Simulation summary

When tetragonal LaAu2ZnAl (I-4m2, No. 119) is calculated with DFT-PBEsol (remark: without LO-TO splitting), the highest phonon wavenumber at q = 0 (without LO–TO splitting) is 247 cm-1.
We ran DFT-r2SCAN on trigonal NiCo2Ge2 (P3m1, No. 156) and found that its product of resistivity and electron mean free path along the c direction is 18.69 10⁻¹⁶ Ω m².
When monoclinic Y2Sc2Se3S (Pm, No. 6) (-2% (001) biaxial strain) is calculated with DFT-PBEsol (remark: without LO-TO splitting), the highest phonon wavenumber at q = 0 (without LO–TO splitting) is 340 cm-1.
When trigonal V2Mo (P-3m1, No. 164) is calculated with DFT (LDA), the DOS within ~0.2 eV of E_F is 1.121 states/eV per atom and the mean Fermi velocity ⟨v_F⟩ is 3.533 10⁵ m/s.